| Formula | Symmetry | Case | Theory | Remark | Result | measured |
|---|---|---|---|---|---|---|
| ordered Mg$_{0.4}$Hg$_{0.2}$Zn$_{0.4}$Te | #8 | neutral Mg self-interstitial (Mg$_\text{i}$), 30 atoms per supercell | HSE06@PBE | - | calculated largest eigenvalue gap in the neighborhood of the Fermi level 0.879 eV; calculated energy gap between occupied and unoccupied states 0.879 eV | - |
| YAl$_{3}$N$_{4}$ | #12 | Cd at the Al position (Cd$_\text{Al}$) (6-fold site), site fraction 1/12 | PET-OMat-S (machine-learned potential) | - | substitutional energy 4.33 eV | - |
| CrB-type NbB | Cmcm | (001) surface, 6.3 Å film | PBE | - | electron work function 3.56 eV | NbB (Cmcm): work function 3.61 eV (298 K) |
| ScGa2AlO6 | R3 | - | GW (G0W0 from PBEsol) | - | calculated band gap 5.58 eV | - |
| PbCdSeTe | R3m | (11-20) surface, 8.7 Å film | PBE | - | E$_{surf}$ 0.14 J/m^2 | - |
| ordered Sn$_{0.5}$Ge$_{0.25}$Si$_{0.25}$ | #8 | - | PBEsol | - | lowest Γ-point phonon frequency excluding acoustic modes (imaginary reported as negative) 37.77 1/cm | - |
| r-BN | #160 | 2D form, 1-layer slab | r2SCAN+rVV10 | - | valence band maximum below the vacuum level 6.04 eV | - |
| SnGeSe2 | Pmc21 | sheet, 2 layers | LDA | doubtful | valence band maximum below the vacuum level 5.05 eV | - |
| SnSb$_{2}$Te$_{4}$ | #166 | - | HSEsol | - | calculated band gap 0.24 eV | - |
| PtSe$_{2}$ | - | As at the Se position (As$_\text{Se}$) in a sheet, site fraction 1/24 | GFN1-xTB (tight binding) | - | calculated largest eigenvalue gap in the neighborhood of the Fermi level 0.751 eV; calculated energy gap between occupied and unoccupied states 0.000 eV | - |
| CoNiB | #69 | neutral B vacancy (V$_\text{B}$), -2.4% biaxial strain in the (100) plane ({001} in the parent tetragonal cell), 24-atom supercell | PBEsol | - | density of states within about 0.4 eV of the Fermi energy 0.962 states/eV per atom; spin polarization around the Fermi energy -30.06 %; maximum site-projected spin moment 0.995 μ_B | - |
| MoTe$_{2}$ | - | neutral Te vacancy (V$_\text{Te}$) in a sheet, 36 atoms per supercell | PBEsol | - | calculated largest eigenvalue gap in the neighborhood of the Fermi level 0.864 eV; calculated energy gap between occupied and unoccupied states 0.864 eV | - |
| NiAs-type PtSn | P63/mmc | (10-10) surface, 7.1 Å film | PBEsol | - | E$_{surf}$ 1.10 J/m^2 | - |
| InAl$_{2}$As$_{3}$(11$\bar{2}$0) surface | #156 | 8.3 Å thick film | optB86b-vdW | - | valence band maximum below the vacuum level 5.35 eV | - |
| GaAl$_{2}$PSb$_{2}$ | #156 | - | PET-OMat-S+D3(BJ) (machine-learned potential) | - | mean atomic volume 25.8 A^3/atom | - |
| NiFe(001) surface | #66 | 8.7 Å thick film | RPBE | - | electron work function 3.61 eV | - |